DFT results

| compound | space group | theory | remark | E_f [eV/atom] |
|---|---|---|---|---|
| GdHgAsO | P4/nmm | DFT-PBEsol | - | -1.63 |
| WNi2 | I4/mmm | DFT-HSE06 | - | 0.09 |
| LaMnNP | P4/nmm | DFT-HSE06 | doubtful: it includes the strain energy of another functional's geometry | -0.95 |
| CdTaNi2 | P4/mmm | RPA@r²SCAN | - | -0.12 |
| V5Ru | P4/mmm | SevenNet-0 (machine-learned potential) | - | -0.17 |
| ScPO4 (scandium phosphate) | P6_222 | DFT-PBEsol | - | -2.90 |
| BaPd2O4 | P21/m | DFT-r2SCAN | doubtful: two programs disagree under PBEsol | -1.23 |
| Sc3InO6 | R3 | TM | doubtful: it includes the strain energy of another functional's geometry | -3.13 |
| Sn2VMo2Se10 | P-3m1 | rVV10 | - | -0.31 |
| ScPt5In2 | I4/mmm | DFT (LDA) | doubtful: it includes the strain energy of another functional's geometry | -0.71 |
| Hf3VFe8 | R3m | PET-OMat-S (machine-learned potential) | - | -0.25 |
| Mo2Al2C | P6_3/mmc | DFT-r2SCAN | - | -0.16 |